Compound & Space group & System & Functional & Remark & Result \\
\hline
U2Ru2Sn & P4/mbm & - & PBEsol & - & formation energy -0.22 eV per atom \\
MnS$_2$ & - & Fe substituting for Mn (FeMn) in a sheet, 25% Fe doping & HSEsol & doubtful: the moment doesn't fit the electron count, so bands are partly filled on this k-mesh & calculated largest energy gap near the Fermi level 0.355 eV; calculated HOMO-LUMO gap 0.355 eV; cell spin magnetic moment 10.52 μB; largest local magnetic moment (spin contribution) 3.396 μB \\
Ga$_5$Al$_2$P$_3$Sb$_4$ & Cm, monoclinic & - & r2SCAN & - & a-axis length 7.174 Å; b-axis lattice constant 4.142 Å; lattice constant c 23.81 Å \\
ordered CsCl$_{0.75}$Br$_{0.25}$ & Pm-3m, cubic & neutral antisite Br on the Cl sublattice (BrCl), 32-atom simulation cell, with respect to the elemental phases & r2SCAN+rVV10 & - & E$_{form}$ 0.25 eV \\